m-HfO2, F substitutional on O paired with a Sc substitutional on Hf, charge state 0, at the O site coordinated by 3 Hf at 2.04–2.14 Å by r2SCAN meta-GGA (remark: such values missed their lab check) => O 1s BE(defective) − BE(pristine), initial state only, 2-atom mean for the lower-valued of 2 kinds of site at 2.2 Å from the defect centre -0.20 eV, initial-state O 1s core-level binding energy shift relative to the pristine crystal for an atom 2.2 Å from the defect center (higher value of 2 inequivalent site types at that distance) -0.08 eV, initial-state chemical shift of the oxygen 1s binding energy for one atom 2.6 Å from the centre of the defect, referenced to the perfect lattice -0.25 eV, initial-state chemical shift of the oxygen 1s binding energy for one atom 2.8 Å from the centre of the defect, referenced to the perfect lattice -0.21 eV, O 1s binding energy shift from the defect-free crystal in the initial-state approximation, for one atom 3.2 Å from the defect centre (lower value of 2 site types at this distance) -0.05 eV, initial-state O 1s core-level binding energy shift relative to the pristine crystal for an atom 3.2 Å from the defect center (higher value of 2 inequivalent site types at that distance) 0.06 eV
rhombohedral AlLaO3, Sr substitutional on La paired with an O vacancy defect, in the q = +1 charge state by r2SCAN meta-GGA (remark: such values missed their lab check) => O 1s core-electron binding energy shift ΔCEBE referenced to defect-free bulk (initial-state model, mean of 2 atoms at a distance of 2.3 Å from the defect centre) 0.31 eV, O 1s core-electron binding energy shift ΔCEBE referenced to defect-free bulk (initial-state model, mean of 2 atoms at a distance of 2.4 Å from the defect centre) 0.33 eV, initial-state chemical shift of the oxygen 1s binding energy for one atom 2.9 Å from the centre of the defect, referenced to the perfect lattice -0.02 eV, O 1s BE(defective) − BE(pristine), initial state only, 2-atom mean for the lower-valued of 2 kinds of site at 3.4 Å from the defect centre -0.06 eV, initial-state O 1s core-level binding energy shift relative to the pristine crystal, averaged over 2 atoms at 3.4 Å from the defect center (higher value of 2 inequivalent site types at that distance) 0.36 eV, O 1s BE(defective) − BE(pristine), initial state only, 2-atom mean for the lower-valued of 2 kinds of site at 3.5 Å from the defect centre -0.03 eV
rutile O2Ti [P4_2/mnm], F substitutional on O paired with a Mg substitutional on Ti, in the q = -1 charge state by r2SCAN meta-GGA (remark: such values missed their lab check) => initial-state chemical shift of the oxygen 1s binding energy for one atom 2.1 Å from the centre of the defect, referenced to the perfect lattice -0.29 eV, O 1s core-electron binding energy shift ΔCEBE referenced to defect-free bulk (initial-state model, mean of 2 atoms at a distance of 2.3 Å from the defect centre) -0.21 eV, initial-state chemical shift of the oxygen 1s binding energy for one atom 2.4 Å from the centre of the defect, referenced to the perfect lattice -0.30 eV, O 1s binding energy shift from the defect-free crystal in the initial-state approximation, for one atom 3.0 Å from the defect centre (lower value of 2 site types at this distance) -0.29 eV, initial-state O 1s core-level binding energy shift relative to the pristine crystal, averaged over 4 atoms at 3.0 Å from the defect center (higher value of 2 inequivalent site types at that distance) -0.02 eV, O 1s core-electron binding energy shift ΔCEBE referenced to defect-free bulk (initial-state model, mean of 2 atoms at a distance of 3.6 Å from the defect centre) -0.01 eV